Simulation summary

BaPd5Al2 in Immm | r2SCAN | plasma frequency 4.14 eV | rms Fermi velocity 6.67 ×10⁵ m/s | resistivity times mean free path 20.6 ×10⁻¹⁶ Ω m² | lowest plasma frequency 3.40 eV | highest plasma frequency 5.07 eV | resistivity times mean free path along best axis 14.3 ×10⁻¹⁶ Ω m²
Zr4InC2Te in P-6m2 | r2SCAN | computed band gap with spin-orbit coupling 0.00 eV
NaTaN2 in R-3m | r2SCAN+SOC | valence spin splitting 0.00 meV | valence spin splitting coefficient α 0.00 eV Å | conduction spin splitting 0.00 meV | conduction spin splitting coefficient α 0.00 eV Å
Sc6PtP2Se3 in C2/m | r2SCAN | colour CIELAB (L*) 59 | colour CIELAB (a*) 4 | colour CIELAB (b*) -9 | colour CIELAB (C*) 10
URu2Si2 in I4/mmm | r2SCAN | field gradient Vzz (Ru) 2.37 ×10²¹ V/m² | field gradient's asymmetry (Ru) 0.00 | quadrupole coupling size (Ru) 26.3 MHz | highest NQR line (Ru) 7.90 MHz | field gradient Vzz (Si) 1.81 ×10²¹ V/m² | field gradient's asymmetry (Si) 0.00
Ba3NBr3 in C2/m | r2SCAN+rVV10 | hole mass (at 19° from the normal to the bc plane) 4.0 m_e | hole mass (at 19° from c) 6.2 m_e | hole mass (along b) 29 m_e
BaGeV2O8 in C2/m | r2SCAN | bulk over shear modulus 1.66 | longitudinal sound speed 5.12 km/s | transverse sound speed 2.96 km/s | mean sound speed 3.29 km/s | Debye temperature 400 K | minimum lattice thermal conductivity 1.0 W/(m K)
Nb5GaGe2 in I4/mcm | r2SCAN | permittivity at 633 nm (ε1) 4.8 | permittivity at 633 nm (ε2) 21
Pt2CuSi4 in R-3m | r2SCAN | resistivity times mean free path along worst axis 20.5 ×10⁻¹⁶ Ω m²
AuCr4S8 in F-43m | r2SCAN | interband ε2 (0.5 eV) 34 | interband ε2 (0.75 eV) 23 | interband ε2 (1 eV) 11 | interband ε2 (1.25 eV) 4.2 | interband ε2 (1.5 eV) 5.2 | interband ε2 (2 eV) 3.8
CaAs2O6 in C2/c | r2SCAN | electrons per atom (filled shells, As 4s) 0.6 | band centre from the valence band top (filled shells, As 4s) -9.22 eV | electrons per atom (filled shells, As 4p) 1.2 | band centre from the valence band top (filled shells, As 4p) -5.34 eV | electrons per atom (filled shells, O 2p) 5.0 | band centre from the valence band top (filled shells, O 2p) -2.75 eV
Zr2Rh3Ir3 in Pmmm | r2SCAN | permittivity at 633 nm (ε1) -2.0 | permittivity at 633 nm (ε2) 23